{"formula": "RuCoSi4", "sg": "R-3m", "case": "at 7.5 GPa", "xc": "DFT (r2SCAN)", "calculated band gap [eV]": 0.0}
{"formula": "tantalum vanadium oxide TaVO₄", "sg": "P4̄2₁m", "case": "spins alternating (100) planes", "xc": "DFT (LDA)", "calculated band gap [eV]": 0.0}
{"formula": "SnGe2Te3", "sg": "I4/mmm", "xc": "DFT-PBEsol", "remark": "doubtful: the gap is so narrow that the bands may be crossed or inverted", "calculated band gap [eV]": 0.0}
{"formula": "BN (boron nitride)", "sg": "F4̄3m", "measured": "band gap = 6.4 eV (cubic)", "xc": "GW (G0W0@PBE)", "calculated band gap [eV]": 6.0}
{"formula": "KLi6Sc", "sg": "R-3m", "xc": "DFT-PBE", "calculated band gap [eV]": 0.0}
{"formula": "CdO", "sg": "P4/nmm", "case": "on the lattice of SnO", "measured": "unstrained CdO (rock-salt, Fm-3m): band gap = 0.8 eV (298 K, indirect)", "xc": "HSE06+SOC", "calculated band gap [eV]": 0.0}
{"formula": "β-trisilicon tetranitride", "sg": "P6₃/m", "case": "-2% uniaxial strain along [1-100]", "measured": "unstrained Si3N4 (amorphous): band gap = 5.0 eV (stoichiometric)", "xc": "PBEsol+D3(BJ)", "calculated band gap [eV]": 4.1}
{"formula": "CuPt-ordered Ga₀.₅Al₀.₅As", "case": "+3% uniaxial strain along [0001]", "xc": "GW (G0W0@PBE)", "calculated band gap [eV]": 1.3}
{"formula": "WMoTe4", "sg": "P-6m2", "xc": "rev-vdW-DF2", "calculated band gap [eV]": 0.7}
{"formula": "Ge₂InGa₃S₈", "sg": "C222", "case": "on the lattice of Ge2BiGa3S8", "xc": "RPBE", "calculated band gap [eV]": 0.0}
{"formula": "GeSi₅C₆", "sg": "P3m1", "case": "on the lattice of SnSi5C6", "xc": "DFT-PBEsol", "calculated band gap [eV]": 1.7}
{"formula": "ordered AlSe₀.₅S₀.₅", "sg": "P3m1", "case": "at 4.5 GPa", "xc": "rev-vdW-DF2", "calculated band gap [eV]": 1.0}